LiMgRh2Zn2 in P1
functional: HSE12+SOC
remark: doubtful: it includes the strain energy of another functional's geometry
ΔE_mix vs. Amm2 MgRhZn and Amm2 LiRhZn: 0.707 meV per atom